Simulation summary

a Co monomer on Fe(100) was studied in RPBE, where its d_min(adatom–Fe) at the saddle point of the lowest-energy hopping path equals 2.21 angstrom, its adatom height at the transition state of the easiest hop, relative to the clean surface's outermost atom equals 1.22 angstrom, its Bader charge at the saddle point of the lowest-barrier hop equals -0.14 e and its unsigned Hirshfeld spin moment of the adatom in the transition state for the easiest hop equals 2.13 μ_B.